Simulation summary

compound	space group	case	method	remark	surface energy per unit area [J m-2]
Fe5Co2 (10-11) surface	#166	slab thickness = 10.1 Å	vdW-DF2	doubtful: it includes the strain energy of another functional's geometry	2.17